DFT results

Compound	Space group	System	Functional	Remark	Result
NbV2W9	Immm	-	DFT-PBEsol	doubtful: the average over energy may be far from the value at the Fermi level itself, and can even change the other way	density of states within about 0.4 eV of the Fermi energy 0.447 states/eV per atom
Ca₅Pd₄Ag (101)	P4/mmm, tetragonal	10.3 Å thick layer	DFT-HSE06	-	calculated band gap 0.00 eV
TiNiCu2	-	(001) film, about 10 Å thick ({001} on the underlying tetragonal axes), with Al for the outermost Cu	PBEsol+DMFT	-	largest screened d-shell local moment in the paramagnetic phase 0.121 μB; max. instantaneous d moment 1.652 μB; quasiparticle mass enhancement 1.183
CdHgTe₂	Cm, monoclinic	-	optPBE-vdW	-	calculated band gap 0.00 eV
Ta2Co3Si	P63/mmc	Ga substituting for Si, 1 in 6	PET-OMat-S (machine-learned potential)	-	substitution energy 1.29 eV
BaSrAg₂AsSb	Imm2, orthorhombic	-	optB88-vdW	-	calculated band gap 0.00 eV
SnGeSe3	P21/c	-	r2SCAN+rVV10	-	E_f -0.37 eV/atom
rubidium hydrogen sulfide (010)	P2₁/m, monoclinic	5.0 Å thick layer	DFT-r2SCAN	-	electron affinity 1.29 eV
MnFe₃PtNi₃ (100)	Imm2, orthorhombic	8.9 Å thick layer	DFT-HSE06	-	calculated band gap 0.00 eV
ScCo₄Al₈	Immm, orthorhombic	Cd atom occupying an Al lattice site (next to 5 Al, 4 Co and 1 Sc), 1-in-16 replacement	r2SCAN+SOC	doubtful: it includes the strain energy of another functional's geometry	substitution energy 1.34 eV
akimotoite (magnesium metasilicate)	-	Y atom occupying a Mg lattice site, 1-in-8 replacement	rev-vdW-DF2	-	total spin moment per cell 0.924 μB; highest spin moment of any atom 0.509 μB
LaSc₂O₄	Fd-3m, cubic	neutral Sc-site vacancy, cell size N_atoms = 56	DFT-HSE06	-	density of states within about 0.4 eV of the Fermi energy 0.258 states/eV per atom
Mg₅In (100)	Amm2, orthorhombic	6.5 Å thick layer	DFT-PBEsol	-	workfunction 3.39 eV
Ru₂CoCuAl₂ (110)	P4/mmm, tetragonal	8.2 Å thick layer	WC	-	density of states within about 0.2 eV of the Fermi energy 1.027 states/eV per atom
Y3LuW4N12	C2	-	SevenNet-l3i5 (machine-learned potential)	-	transverse acoustic velocity vT in polycrystalline form 2.299 km s⁻¹; θD from elastic constants 305.9 K
TaMo₃CN (100)	Imm2, orthorhombic	4.3 Å thick layer	DFT-r2SCAN	-	density of states within about 0.2 eV of the Fermi energy 0.598 states/eV per atom
Ru₄Zn₂SnGe	P4/mmm, tetragonal	-	DFT-HSE06	-	density of states within about 0.4 eV of the Fermi energy 0.700 states/eV per atom
Fe₅Co₃ (100)	I4/mmm, tetragonal	4.0 Å thick layer	DFT-r2SCAN	-	density of states within about 0.2 eV of the Fermi energy 0.706 states/eV per atom; highest spin moment of any atom 3.070 μB
Sr₂AuZn₄Sn₃	C222, orthorhombic	Cd atom occupying a Zn lattice site (site 2 of 3), 1-in-12 replacement	rev-vdW-DF2	-	density of states within about 0.4 eV of the Fermi energy 0.329 states/eV per atom
Ni2H	P-3m1	(10-11) surface, 9.6 Å film	DFT-PBEsol	-	γ_surf 1.95 J/m²
MnAs₂F₁₂	P-1, triclinic	atomically thin sheet, 2-layer stack	HSEsol	-	calculated band gap 5.11 eV
hexagonal pentatitanium trisilicide	-	Cr atom occupying a Ti lattice site (15-fold site), 1-in-20 replacement	DFT-r2SCAN	-	substitution energy 1.42 eV
SrYAuSe₃ (010)	P2₁/m, monoclinic	8.2 Å thick layer	HSE12	-	ionization potential 6.42 eV
fluorite plutonium(IV) oxide	-	N atom occupying an O lattice site, 1-in-16 replacement	DFT-r2SCAN	doubtful: it includes the strain energy of another functional's geometry	substitution energy 2.55 eV
Ru₃Ni₃GeSi₂	P-62m, hexagonal	-	DFT-PBEsol	-	E_f -0.48 eV/atom
Bi2Si3O9	P63/m	-	RS-DDH	-	calculated widest DOS gap near the Fermi level EF 6.252 eV; calculated occupied-unoccupied gap 6.252 eV
NbMoW₂	Imm2, orthorhombic	-	BLYP	-	calculated band gap 0.00 eV
CuInHf₂O₆	R3, rhombohedral	neutral Cu-site vacancy, cell size N_atoms = 70	r2SCAN+rVV10	-	total spin moment per cell 1 μB; highest spin moment of any atom 0.156 μB
IGZO	R3m, rhombohedral	Ir atom occupying a Ga lattice site, 1-in-4 replacement	DSH	-	calculated occupied-unoccupied gap 2.764 eV; total spin moment per cell 2 μB
Ca2Ni2Zn	Immm	(100) surface, 6.1 Å film	DFT-HSE06	-	calculated band gap 0.00 eV
SrPd₂Ga₃	P6/mmm, hexagonal	-	DFT-PBEsol	-	E_f -0.64 eV/atom
MnCdAl₄O₈	F-43m, cubic	-	DFT-r2SCAN	-	atomic volume 10.2 Å³ per atom